Simulation summary

According to DFT (PBEsol), NaPbSeCl (R3m) has a direction-averaged n(0) of 2.417.

At the PET-OMat-S (machine-learned potential) level, ScTiN (P-6m2) shows a formation energy from the elements of -1.17 eV atom⁻¹.

According to PET-OMAD-S (machine-learned potential), LaScNi2Sn2 (P-3m1) (at 1 GPa) (remark: without LO-TO splitting) has a highest phonon wavenumber at q = 0 (without LO–TO splitting) of 224 cm-1.

According to r2SCAN meta-GGA, Ru4ZrGe3 (Im-3m) has a crystal density of 10.29 g cm⁻³, an average nearest-neighbor distance of 2.654 Å, a lattice constant a of 6.129 Å, a mean bond length at the Ge site for 8-fold coordination of 2.654 Å and a mean bond length at the Zr site for 8-fold coordination of 2.654 Å.